r2SCAN with HSE06 band edges gives Si on Zn's site in ZnInGaO4 (R3m) (remark: a further charge may be stable) a maximum stable charge state of 2 e and a q_min (lowest stable charge state) of 0.00 e.

HSE06 ΔSCF gives a Ge atom (bonded to 4 Ge at 2.42 Å; 2.2 Å into the Ge from the interface) in a stack of pseudomorphic Ge on Si(001) (remark: atoms' shifts narrowly missed their lab check; one small model of the interface) an EB − ⟨EB⟩ for Ge 2p (average taken inside the Ge layer) of 0.02 eV.

r2SCAN+rVV10 predicts that a free-standing (101) slab of polar orthorhombic (Pca21) Hf0.5Zr0.5O2 with 8 cation layers ([001] polar axis, Hf and Zr on alternating atomic planes, H2O adsorbed on both surfaces at 5 per 37 Å² each) (remark: not checked against measurements) has an average cation Bader charge in cation layer 1 (counted from the positive polar surface) of 2.69 e, an average cation Bader charge in cation layer 2 (counted from the positive polar surface) of 2.67 e, an average cation Bader charge in cation layer 3 (counted from the positive polar surface) of 2.67 e, an average cation Bader charge in cation layer 4 (counted from the positive polar surface) of 2.67 e, an average cation Bader charge in cation layer 5 (counted from the positive polar surface) of 2.68 e and an average cation Bader charge in cation layer 6 (counted from the positive polar surface) of 2.67 e.

PBEsol gives LaPtSi2 (Cmcm) (r2SCAN structure, axes c < a < b) a Sharvin conductance per unit area through the (111) plane of 0.490 ×10¹⁵ S/m².

harmonic transition-state theory on r2SCAN+rVV10//rev-vdW-DF2 predicts that the reaction CH2NH2* → CH2* + NH2* on Ru(10-15) (remark: the same calculation in rev-vdW-DF2 missed its lab check on barriers) has a log10 of the forward rate constant in s⁻¹ at 200 °C of 2.5, a log10 of the forward rate constant in s⁻¹ at 300 °C of 4.5, a log10 of the forward rate constant in s⁻¹ at 400 °C of 5.8 and a log10 kb (s⁻¹ per site, unit coverages) at 300 °C of -3.3.

r2SCAN ΔSCF on r2SCAN+rVV10 geometries predicts that a Ta atom (in C10H31N5Ta; bonded to 5 N, and to O of the surface) of reacted Ta(NMe2)5 (turned into C10H31N5Ta (with H from the slab, on O)) on hydroxylated α-cristobalite SiO2(101) (single silanols, 4.9 OH/nm²) (coverage = 0.61/nm2) (remark: its lab check passed, but had no case like this; its calibration, in a metal, may not carry over; other products may be lower; less sure for a transition metal in a compound) has a Ta 4f7/2 binding energy (referenced to the vacuum level of the adsorbate-free surface, calibrated to one measured line) of 30.41 eV.

DLPNO-CCSD(T)/CBS//B3LYP-D4 plus ωB97M-V/SMD solvation with no outer waters and a literature proton hydration energy gives [Zn(NO3)(H2O)5]⁺ = [Zn(NO3)(OH)(H2O)3] + H2O + H⁺ (aqueous) (ligand, in any protonation state: nitrate) (remark: the same calculation in ωB97M-V/SMD missed its lab check; the method's mean absolute error on like measurements is 4.4 log units) an acid dissociation constant (pKa) at 25 °C of 7.4.

r2SCAN+rVV10 on r2SCAN geometries predicts that cleavage along the (111) plane of C (carbon) (Fd-3m) (split where the atomic layer spacing is 1.54 Å) (remark: not checked against measurements) has a relaxed work of separation W_sep in the 1×1 surface cell (both surfaces combined) of 10.59 J m⁻², a sum of the unrelaxed surface energies of the two cleavage faces (γ1 + γ2) of 12.14 J m⁻² and a rigid-block cohesive strength estimated at the separation of maximum traction in r2SCAN of 108.1 GPa.

ωB97M-V//ωB97X-D3(BJ) predicts that the gas-phase dissociative electron attachment e⁻ + Zn(SiH3)2 → Zn(SiH3) + SiH3⁻ (remark: not checked against measurements) has an Eth (thermochemical, 0 K) of 1.44 eV.

rev-vdW-DF2//r2SCAN+rVV10 gives the removal of one surface atom as AlF3(g) on hydroxylated α-Al2O3(0001) with 15.3 bridging OH/nm², after substitution of 10.2 OH/nm² by F (lateral cell area of 1.37 nm²) (remark: not checked against measurements; an upper bound) an E_removal (easiest site found, any ligands from the surface) of 3.98 eV.

r2SCAN+SOC gives PdNbSi (Pnma) (r2SCAN-relaxed structure, b < a < c) a ρ₀λ product along a (constant mean free path approximation) of 18.9 ×10⁻¹⁶ Ω m², a product of bulk resistivity and electron mean free path for current along b, with constant mean free path of 21.5 ×10⁻¹⁶ Ω m², a resistivity–mean free path product for transport along c, constant-λ approximation of 17.5 ×10⁻¹⁶ Ω m² and a resistivity times electron mean free path (same λ for all states, from the directional mean of the conductivity) of 19.2 ×10⁻¹⁶ Ω m².

HSE06 + one-dimensional multiphonon theory gives a Ga-on-N antisite defect in GaN (gallium nitride) (total magnetic moment 1 μB for q = +3 and 2 μB for q = +2, metastable configuration at q = +2) (remark: one charge is never the lowest (negative U); one vibration describes it poorly; from an extrapolated curve; the repulsion is overstated; such values missed their lab check badly, and real capture can be far faster) a direct multiphonon hole capture cross-section at 300 K, charge state +2 of 3.4e-18 cm², a direct multiphonon hole capture cross-section at 150 K, charge state +2 of 2.4e-19 cm², a direct multiphonon hole capture cross-section at 450 K, charge state +2 of 1.1e-17 cm², a direct multiphonon rate coefficient for hole capture at T = 300 K into the defect with initial charge q = +2 of 3.4e-11 cm³/s and an Ea of the hole-capture cross-section σp(T) around 300 K (initial charge state q = +2) of 0.08 eV.

r2SCAN on r2SCAN+rVV10 geometries predicts that a surface N atom (bonded to H and Si, and to Si of the adsorbate; donating an H bond to N; level with the adsorbate-free surface's top heavy atom) beside the adsorbed product of the step N-H* + SiHCl3 → N-SiHCl2* + HCl on β-Si3N4(0001) with 6.0 NH2 and 6.0 NH per nm² (coverage 0.67 per nm²) (remark: the product may have lower forms) has a net Bader charge of the nitrogen atom in the ground state of -2.04 e and a Bader charge of N with the core hole (hole charge included) of -1.61 e.

harmonic transition-state theory on RPBE//rev-vdW-DF2 predicts that Ta(CH2)(CH3)* dissociation to Ta(CH3)* + CH2* on Al3Ta(110)-Al (remark: the saddle has no imaginary mode on a rigid slab) has a log10 of the forward rate constant in s⁻¹ at 200 °C of 3.3, a log10 of the forward rate constant in s⁻¹ at 300 °C of 5.0, a log10 of the forward rate constant in s⁻¹ at 400 °C of 6.2 and a log10 kb (s⁻¹ per site, unit coverages) at 300 °C of 11.3.

PBEsol (partly with r2SCAN force constants) + T-matrix and Boltzmann transport predicts that a vacant P lattice site in zinc blende aluminum phosphide (charge +3, defect conc. 1E20 cm-3, w/o free-carrier scattering) (remark: the same calculation in r2SCAN missed its lab check on dopants that give free carriers; the defect's scattering is probably a little low; a lower structure may have been missed; this charge state may not be the stable one) has a κ_lat(200 K) of 42.8 W/(m·K), a κ_lat(400 K) of 25.4 W/(m·K) and a κ_lat(600 K) of 18.7 W/(m·K).

r2SCAN+rVV10 gives the etch step *WO2F + *F → WO2F2(g) (the W is an adatom, and takes F from the terrace) on W(110) with 8.0×10¹⁴ F/cm² on its terrace (lateral cell area of 1.13 nm²) a ΔZPE of reaction with the products at infinite separation of -0.01 eV.